Simulation summary

1. Ti3Rh2Si3 (Cmcm): r²SCAN interband ε2 (3 eV) 14, interband ε2 (5 eV) 9.9